Simulation summary

- Ti2Nb4Co7 (space group No. 160), Al_Ti defect (15-fold site), substituted fraction x = 1/8: PBEsol ΔE_sub -0.2 eV
- Cu2InAlTe4 (space group No. 82), Ge_In defect, substituted fraction x = 1/5: TM (remark: doubtful: it includes the strain energy of another functional's geometry) ΔE_sub 1.2 eV
- Ti2In5 (space group P4/mbm), V substituting for Ti, 1 in 8: HSE06 ΔE_sub 0.7 eV
- Sr2Au3CuGa4 (space group No. 21), Hg_Ga defect (site 1 of 3), substituted fraction x = 1/12: PBEsol ΔE_sub 0.4 eV
- hexagonal WC (space group No. 187), In_W defect, substituted fraction x = 1/18: r²SCAN ΔE_sub 5.8 eV
- lithium niobate-type ZnGeO3, In_Zn defect, substituted fraction x = 1/8: optB86b-vdW (remark: doubtful: it includes the strain energy of another functional's geometry) ΔE_sub 1.1 eV
- SrYIr4 (space group No. 216), Na_Sr defect, substituted fraction x = 1/4: r²SCAN+D3(BJ)-ATM ΔE_sub 0.7 eV
- TiIr3O8 (space group No. 148), N_O defect (next to 3 Ir), substituted fraction x = 1/16: PBEsol ΔE_sub 1.7 eV
- AuCu5Sn6 (space group No. 148), As_Sn defect, substituted fraction x = 1/12: optB88-vdW (remark: doubtful: it includes the strain energy of another functional's geometry) ΔE_sub 0.1 eV
- Cd3ZnS3Se (space group Cm), In substituting for Zn, 1 in 4: PBEsol ΔE_sub 1.0 eV
- Y2WO6 (space group No. 136), Sr_Y defect, substituted fraction x = 1/8: MS2 (remark: doubtful: it includes the strain energy of another functional's geometry) ΔE_sub 4.3 eV
- inverse Heusler Fe2CoGe, Ga_Co defect, substituted fraction x = 1/8: vdW-DF2 ΔE_sub 1.6 eV
- Sc2Ni9Ga (space group P4/mmm), Cu substituting for Ni (site 3 of 4), 1 in 36: PBEsol ΔE_sub 0.1 eV
- In6GaBi (space group No. 123), Mg_In defect (next to 4 Ga and 8 In), substituted fraction x = 1/24: r²SCAN ΔE_sub -0.3 eV
- delafossite CuInO2 (space group R-3m), Ni substituting for In, 1 in 7: SOGGA11 (remark: doubtful: it includes the strain energy of another functional's geometry) ΔE_sub 2.2 eV
- AlB2-type MoB2, Na_Mo defect, substituted fraction x = 1/18: LDA (remark: doubtful: it includes the strain energy of another functional's geometry) ΔE_sub 0.8 eV